DFT results

r²SCAN gives V8Ir (I4/mmm, tetragonal) a lattice constant a of 8.952 Å, a lattice constant c of 2.972 Å, a density of 8.363 g/cm³, a mean distance to the nearest neighbour of 2.558 Å and a shortest distance between two atoms of 2.533 Å.
r²SCAN gives Rh substituting for Co in V3Co (Pm-3n) (1 in 8) a substitution energy of -0.69 eV.